Calculated properties

1. monoclinic ScAl$_{7}$N$_{8}$ (Cm, no. 8), barium substitutional on scandium, alloy with ordered site occupancies: HSE06 nearest-neighbour Ba–N distance, charge state -1 2.36 Å, displacement of Ba from the lattice site in charge state -1 0.20 Å
2. InGaZnO$_{4}$ (amorphous), O atom (bonded to 2 Ga and 1 Zn at 1.83 to 1.94 Å), pristine, quenched model 4: r2SCAN (remark: such values missed their lab check; a learned potential made the glass) nuclear quadrupole coupling constant C_Q of ¹⁷O 6.09 MHz, quadrupolar asymmetry 0.06